Computed values

compound	space group	theory	remark	energy of formation [eV per atom]
orthorhombic NbOTe	Cmmm, orthorhombic	GGA-PBEsol	doubtful: it includes the strain energy of another functional's geometry	-1.3